With HSE06 hybrid DFT, we obtain for a neutral La interstitial in La8Ge5Sb (space group I-4) (28-atom cell, from the pure elements) (remark: doubtful: it includes the strain energy of another functional's geometry) a defect formation energy of 2.15 eV.
With PET-OMAD-S (machine-learned potential), we obtain for a neutral Ta_V center in ZrTaV₂Ge₂ (space group No. 99) (24-atom cell, from the pure elements) a defect formation energy of 0.34 eV.
With r²SCAN+D4, we obtain for a neutral V_Th center in Na₂ThAs₂ (space group No. 164) (45-atom cell, from the pure elements) a defect formation energy of 8.18 eV.
With DFT-LDA, we obtain for a neutral Caᵢ center in CaLa₅Au₆ (space group No. 12) (24-atom cell, from the pure elements) (remark: doubtful: it includes the strain energy of another functional's geometry) a defect formation energy of 0.60 eV.
Calculations on a neutral V_Zr center in Sc₂ZrAl₅ (space group No. 139) (32-atom cell, from the pure elements) with PET-OMat-S (machine-learned potential) yield a defect formation energy of 2.72 eV.
With DFT (PBEsol), we obtain for a neutral Ti vacancy (13-fold site) in Ti6Al2P (space group P-62m) (54-atom cell, from the pure elements) a defect formation energy of 2.98 eV.
With HSE06 hybrid DFT, we obtain for a neutral Bi_As center in Pd₅BiAs (space group No. 123) (28-atom cell, from the pure elements) (remark: doubtful: it includes the strain energy of another functional's geometry) a defect formation energy of 1.24 eV.
With vdW-DF2, we obtain for a neutral V_Nb center in NbPd₄ (space group No. 87) (40-atom cell, Nb-rich) (remark: doubtful: it includes the strain energy of another functional's geometry) a defect formation energy of 1.53 eV.
Calculations on a neutral Sc-on-Ir antisite in Sc3Ir2In3 (space group P-62m) (24-atom cell, from the pure elements) with r2SCAN meta-GGA yield a defect formation energy of 2.08 eV.
Calculations on a neutral Zrᵢ center in ZrPt₂Si₂ (space group No. 129) (40-atom cell, from the pure elements) with optB88-vdW (remark: doubtful: it includes the strain energy of another functional's geometry) yield a defect formation energy of 4.39 eV.
Calculations on a neutral Zn vacancy (site 3 of 4) in Ta3MoZn8 (space group P3m1) (36-atom cell, from the pure elements) with BEEF-vdW (remark: doubtful: it includes the strain energy of another functional's geometry) yield a defect formation energy of 1.42 eV.
With DFT (PBEsol), we obtain for a neutral Ca_Au center in CaMg₂Au₂ (space group No. 123) (30-atom cell, from the pure elements) a defect formation energy of 1.82 eV.
Calculations on a neutral Zr_Ni center (6-fold site) in LaZrNi₈B₂ (space group No. 191) (36-atom cell, from the pure elements) with HSE06 hybrid DFT (remark: doubtful: it includes the strain energy of another functional's geometry) yield a defect formation energy of -0.09 eV.
With r2SCAN meta-GGA, we obtain for a neutral V_Sn center in ordered Sn₀.₂₅Si₀.₇₅ (space group No. 12) (32-atom cell, Si-rich) a defect formation energy of 1.53 eV.
With r²SCAN+SOC, we obtain for a neutral Pt vacancy (next to 2 Hf, 8 Pt and 2 Sc) in ScHfPt6 (space group P4/mmm) (32-atom cell, from the pure elements) (remark: doubtful: it includes the strain energy of another functional's geometry) a defect formation energy of 2.12 eV.
With HSE06 hybrid DFT, we obtain for a neutral Sb vacancy (site 2 of 4) in In4GaAsSb4 (space group Imm2) (30-atom cell, from the pure elements) (remark: doubtful: it includes the strain energy of another functional's geometry) a defect formation energy of 2.84 eV.